DFT results

| formula | symmetry | system | method | result |
|---|---|---|---|---|
| rock-salt TaC | Fm-3m | +3% uniaxial strain along [111], other dimensions held | DFT-LDA | lowest optical phonon at the zone centre (negative if imaginary) 532.7 cm⁻¹ |
| rock-salt HfN | Fm-3m | - | DFT-LDA | density of states within about 0.4 eV of the Fermi level 0.294 states/eV per atom |
| Sc4La3GaO12 | P-1 | - | DFT (r2SCAN) | density 5.185 g/cm³; mean distance to the nearest neighbour 2.024 Å; lattice constant a 5.659 Å; lattice constant b 5.753 Å; lattice constant c 8.533 Å; mean distance from the La site to its 6 nearest neighbours 2.441 Å |
| Cs4Br2IClF4 | Amm2 | - | PET-MAD-S 1.6 (machine-learned potential) | volume 31 Å³ per atom |